Simulation summary

Crystal  Space group  Case  Theory  Result
Cd5Se4Te  I-4m2, tetragonal  -  r2SCAN  crystal density 5.546 g cm⁻³; average nearest-neighbor distance 2.681 angstrom; unit-cell parameter a 4.410 angstrom; unit-cell edge length c 30.96 angstrom; average nearest-neighbor distance at the 4-coordinate Cd site 2.695 angstrom
PdRu5GeSi5  P4mm, tetragonal  -  PBE  computed energy band gap 0.00 eV
Na2SeO4 (sodium selenate)  Fddd, orthorhombic  uniaxial [001] strain of +1.6%  HSE06  computed lowest direct bandgap 5.307 eV
GeO (germanium(II) oxide)  Cmc2_1, orthorhombic  P = 1 GPa  rev-vdW-DF2  hole eff. mass (directional harmonic avg.) 1.180 m₀